DFT results

Ti2CuAl (110) surface [Pmmm, #47], 6.9-Å-thick slab / PET-OMat-S (machine-learned potential) / surface energy: 1.62 J/m2
Mg4PBr5 [P-62m], (10-10) surface, 20.4 Å film / CHGNet 0.3.0 (machine-learned potential) / surface energy: 0.07 J/m2